crystal; symmetry; case; method; remark; work function (of the face with Be) [eV]
Mo; Im-3m; cleavage along a (100) plane doped with Be at Mo sites, 2.52 Be atoms/nm² (1 per 4 primitive surface cells), charge-neutral supercell, cleaved between atomic layers 1.58 Å apart, Be on the relaxed cleavage surface; DFT (r2SCAN); r2SCAN probably overstates the clean faces' magnetism; 3.6